Formula, Symmetry, System, Theory, Electron effective mass [m0]
C8H10N2O6, P1, -2.4% uniaxial strain along [100], SOGGA, 6.16